We ran PBEsol ΔSCF on r²SCAN+rVV10 geometries on a surface Ga atom (bonded to 3 O, and to F of the adsorbate; 1.3 Å below the adsorbate-free surface's top heavy atom) beside reacted F2 (split into F (on Ga and Zn) and F (on Ga)) on OH-terminated amorphous InGaZnO4 (6.9 OH nm⁻²) (coverage 0.86 per nm²) (remark: its lab check passed, but had no case like this; one small patch, and a learned potential made the glass; the surface is metastable, as it has a lower form; its calibration, in a metal, may not carry over; other products may be lower) and found that its core-level Ga 2p3/2 binding energy (from the vacuum level of the adsorbate-free surface, calibrated to one measured line) is 1122.26 eV.